Computed values

| Compound | Space group | System | Theory | Remark | Result |
|---|---|---|---|---|---|
| ordered Ge0.5Si0.5O2 | I41md, no. 109 | ε_[110] = -1%, uniaxial | r2SCAN meta-GGA | - | energy relative to the unstrained cell 0.687 meV/atom; uniaxial stress, positive in tension -2.574 GPa |
| rhombohedral TiBaO3 | - | under biaxial strain of +0.8% in the (0001) plane | r2SCAN+rVV10 | - | energy relative to the unstrained cell 1.719 meV/atom; mean in-plane stress, positive in tension 2.623 GPa |
| GaIn2P3 | P3m1, no. 156 | under biaxial strain of -0.75% in the (0001) plane | vdW-DF2 | - | energy relative to the unstrained cell 1.120 meV/atom; mean in-plane stress, positive in tension -0.881 GPa |
| A15 Nb3Si | Pm-3n, no. 223 | under biaxial strain of +1% in the (001) plane | PET-OMAD-S (machine-learned potential) | - | energy relative to the unstrained cell 3.013 meV/atom; mean in-plane stress, positive in tension 2.972 GPa |
| InSb-I | - | +3% biaxial strain in (001), no Poisson relaxation | WC | - | energy relative to the unstrained cell 15.02 meV/atom; mean in-plane stress, positive in tension 2.536 GPa |
| Ga2AgZr | P4/mmm, no. 123 | under biaxial strain of +3% in the (001) plane | r2SCAN meta-GGA | doubtful | energy relative to the unstrained cell 15.66 meV/atom |
| cubic ZrBaO3 | Pm-3m, no. 221 | applied [110]–[001] shear of +3% | SG4 | - | energy relative to the unstrained cell 3.485 meV/atom; shear stress 2.550 GPa |
| ordered ZnS0.2Te0.8 | R3m, no. 160 | applied [11-20]–[0001] shear of +3.38% | Stillinger-Weber (force field) | - | energy relative to the unstrained cell 2.190 meV/atom; shear stress 0.783 GPa |